ordered In₀.₂₅Al₀.₇₅P₀.₇₅As₀.₂₅ [P3m1, #156] by optB88-vdW => calculated lowest direct bandgap 1.615 eV
Ti₃GeO₈ [Pmmm, #47] by r2SCAN => mass per unit volume 4.693 g/cm3, mean NN distance 1.927 angstrom, lattice parameter a 2.924 angstrom, b 6.444 angstrom, c-axis lattice parameter 6.464 angstrom, mean Ti-site bond distance (CN = 6) 1.951 angstrom